Calculations on (111)-oriented polar orthorhombic Hf<sub>0.5</sub>Zr<sub>0.5</sub>O<sub>2</sub> (space group Pca2_1) between short-circuited (0001)-oriented ruthenium electrodes (6 cation planes thick, ordered alloy, hcp Ru strained to fit the film, abrupt single-domain model, polarization counted from cubic fluorite, with Ge in place of all the outermost cations at its top interface, polarized away from the top interface) with PBEsol on r2SCAN+rVV10 geometries (remark: the same calculation in HSE06 missed its lab check) yield an E<sub>C</sub> − E<sub>F</sub> at the interface that the polarisation points away from of 2.14 eV, a conduction-band offset from the electrode Fermi level (P toward the interface) of 1.76 eV, a hole injection barrier at the electrode from which the polarization points away of 1.79 eV and a hole barrier Φ<sub>h</sub> at the interface with positive bound polarization charge of 2.17 eV.
Calculations on a shorted ferroelectric capacitor with P4mm KNbO<sub>3</sub>(001) meeting the terminal Co plane of CoAl(001) at both interfaces (16 cation planes thick, ending in NbO2 below and KO above, CsCl-type CoAl strained to fit the film, abrupt single-domain model, polarized toward the top interface) with PBEsol on r2SCAN+rVV10 geometries (remark: the same calculation in HSE06 missed its lab check; carriers spilled into the film in r2SCAN+rVV10, so barriers and fields reflect a pinned band edge, not the interface) yield an E<sub>C</sub> − E<sub>F</sub> at the interface that the polarisation points away from of 0.29 eV, a conduction-band offset from the electrode Fermi level (P toward the interface) of -0.24 eV, a hole injection barrier at the electrode from which the polarization points away of 1.26 eV and a hole barrier Φ<sub>h</sub> at the interface with positive bound polarization charge of 1.78 eV.
Calculations on a shorted Hf<sub>0.5</sub>Zr<sub>0.5</sub>O<sub>2</sub>-based FeCAP (Pca21 phase, (111) orientation) with Rh(111) electrodes (6 cation planes thick, ordered alloy, fcc Rh strained to fit the film, abrupt single-domain model, polarization counted from cubic fluorite, with 1 O removed for each outermost cation at its top interface, polarized toward the top interface) with PBEsol on r2SCAN+rVV10 geometries (remark: the same calculation in HSE06 missed its lab check) yield an E<sub>C</sub> − E<sub>F</sub> at the interface that the polarisation points away from of 1.65 eV, a conduction-band offset from the electrode Fermi level (P toward the interface) of 1.17 eV, a hole injection barrier at the electrode from which the polarization points away of 2.35 eV and a hole barrier Φ<sub>h</sub> at the interface with positive bound polarization charge of 2.83 eV.
With LDA on r2SCAN+rVV10 geometries, we obtain for the short-circuited TaN(111)/Pca2_1-Hf<sub>0.5</sub>Zr<sub>0.5</sub>O<sub>2</sub>(001)/TaN(111) heterostructure with each electrode terminated by its Ta plane (8 cation planes thick, ordered alloy, rock-salt TaN strained to fit the film, abrupt single-domain model, polarization counted from cubic fluorite, with 1/2 F added for each outermost cation at its top interface, polarized away from the top interface) (remark: the same calculation in HSE06 missed its lab check; an electrode reconstructed) an E<sub>C</sub> − E<sub>F</sub> at the interface that the polarisation points away from of 1.09 eV, a conduction-band offset from the electrode Fermi level (P toward the interface) of 1.50 eV, a hole injection barrier at the electrode from which the polarization points away of 2.91 eV and a hole barrier Φ<sub>h</sub> at the interface with positive bound polarization charge of 2.50 eV.
Calculations on the Pt(001)/P4mm-BaTiO<sub>3</sub>(001)/Pt(001) junction in short circuit (17 cation planes thick, ending in BaO, fcc Pt strained to fit the film, abrupt single-domain model, with Sr in place of all the outermost cations at its top interface, polarized away from the top interface) with HSE06 band edges on the r2SCAN+rVV10 line-up (remark: this method missed its lab check) yield an E<sub>C</sub> − E<sub>F</sub> at the interface that the polarisation points away from of 1.28 eV, a conduction-band offset from the electrode Fermi level (P toward the interface) of 1.55 eV, a hole injection barrier at the electrode from which the polarization points away of 2.06 eV and a hole barrier Φ<sub>h</sub> at the interface with positive bound polarization charge of 1.79 eV.
With r2SCAN+rVV10, we obtain for a shorted capacitor of polar (Pca21) Hf0.5Zr0.5O2 (001) on Ti-ended TiN(111) and under Ta(110) (8 cation planes thick, ordered alloy, rock-salt TiN and bcc Ta strained to fit the film, abrupt single-domain model, polarization counted from cubic fluorite, polarized toward the top interface) (remark: the same calculation in HSE06 missed its lab check) an E<sub>C</sub> − E<sub>F</sub> at the interface that the polarisation points away from of 1.00 eV, a conduction-band offset from the electrode Fermi level (P toward the interface) of 1.72 eV, a hole injection barrier at the electrode from which the polarization points away of 3.63 eV and a hole barrier Φ<sub>h</sub> at the interface with positive bound polarization charge of 2.91 eV.
Calculations on (001)-oriented polar orthorhombic Hf<sub>0.5</sub>Zr<sub>0.5</sub>O<sub>2</sub> (space group Pca2_1) between short-circuited (110)-oriented molybdenum electrodes (8 cation planes thick, ordered alloy, bcc Mo strained to fit the film, abrupt single-domain model, polarization counted from cubic fluorite, with Zr in place of all the outermost cations at its top interface, polarized toward the top interface) with PBEsol on r2SCAN+rVV10 geometries (remark: the same calculation in HSE06 missed its lab check) yield an E<sub>C</sub> − E<sub>F</sub> at the interface that the polarisation points away from of 1.40 eV, a conduction-band offset from the electrode Fermi level (P toward the interface) of 1.91 eV, a hole injection barrier at the electrode from which the polarization points away of 2.65 eV and a hole barrier Φ<sub>h</sub> at the interface with positive bound polarization charge of 2.14 eV.
Calculations on a shorted parallel-plate capacitor made of (0001)-oriented WZ Ga<sub>0.67</sub>Sc<sub>0.33</sub>N and (001)-oriented, aluminum-terminated RhAl electrodes (8 cation planes thick, ordered alloy with zigzag chains of the rarer cation, CsCl-type RhAl strained to fit the film, abrupt single-domain model) with r2SCAN+rVV10 (remark: the same calculation in HSE06 missed its lab check) yield an E<sub>C</sub> − E<sub>F</sub> at the interface that the polarisation points away from of 0.64 eV, a conduction-band offset from the electrode Fermi level (P toward the interface) of 1.91 eV, a hole injection barrier at the electrode from which the polarization points away of 2.85 eV and a hole barrier Φ<sub>h</sub> at the interface with positive bound polarization charge of 1.58 eV.
With LDA on r2SCAN+rVV10 geometries, we obtain for (111)-oriented polar orthorhombic HfO<sub>2</sub> (space group Pca2_1) between short-circuited (0001)-oriented ruthenium electrodes (6 cation planes thick, hcp Ru strained to fit the film, abrupt single-domain model, polarization counted from cubic fluorite, with 1/2 O removed for each outermost cation at its top interface, polarized away from the top interface) (remark: the same calculation in HSE06 missed its lab check) an E<sub>C</sub> − E<sub>F</sub> at the interface that the polarisation points away from of 1.58 eV, a conduction-band offset from the electrode Fermi level (P toward the interface) of 1.93 eV, a hole injection barrier at the electrode from which the polarization points away of 2.70 eV and a hole barrier Φ<sub>h</sub> at the interface with positive bound polarization charge of 2.35 eV.
With RPBE on r2SCAN+rVV10 geometries, we obtain for the Cr(001)/P4mm-PbTiO<sub>3</sub>(001)/Cr(001) junction in short circuit (16 cation planes thick, ending in TiO2 below and PbO above, bcc Cr strained to fit the film, abrupt single-domain model, polarized away from the top interface) (remark: the same calculation in HSE06 missed its lab check; sensitive to the k-mesh; carriers spilled into the film in r2SCAN+rVV10, so barriers and fields reflect a pinned band edge, not the interface) an E<sub>C</sub> − E<sub>F</sub> at the interface that the polarisation points away from of -0.10 eV, a conduction-band offset from the electrode Fermi level (P toward the interface) of -0.19 eV, a hole injection barrier at the electrode from which the polarization points away of 1.86 eV and a hole barrier Φ<sub>h</sub> at the interface with positive bound polarization charge of 1.94 eV.
With PBEsol with a finer k-mesh on r2SCAN+rVV10 geometries, we obtain for a shorted capacitor of wurtzite Al0.67Sc0.33N (0001) on Pt(111) and under Ti(0001) (8 cation planes thick, ordered alloy with zigzag chains of the rarer cation, fcc Pt and hcp Ti strained to fit the film, single domain, polarized away from the top interface) (remark: the same calculation in HSE06 missed its lab check; an electrode reconstructed; an interface reacted) an E<sub>C</sub> − E<sub>F</sub> at the interface that the polarisation points away from of 0.87 eV, a conduction-band offset from the electrode Fermi level (P toward the interface) of 1.95 eV, a hole injection barrier at the electrode from which the polarization points away of 2.14 eV and a hole barrier Φ<sub>h</sub> at the interface with positive bound polarization charge of 1.05 eV.
Calculations on (001)-oriented polar orthorhombic Hf<sub>0.5</sub>Zr<sub>0.5</sub>O<sub>2</sub> (space group Pca2_1) between short-circuited (110)-oriented gold electrodes (8 cation planes thick, ordered alloy, fcc Au strained to fit the film, abrupt single-domain model, polarization counted from cubic fluorite) with PBEsol on r2SCAN+rVV10 geometries (remark: the same calculation in HSE06 missed its lab check; the electrode is strained by up to 6.0%; an electrode reconstructed) yield an E<sub>C</sub> − E<sub>F</sub> at the interface that the polarisation points away from of 2.71 eV, a conduction-band offset from the electrode Fermi level (P toward the interface) of 2.78 eV, a hole injection barrier at the electrode from which the polarization points away of 1.40 eV and a hole barrier Φ<sub>h</sub> at the interface with positive bound polarization charge of 1.33 eV.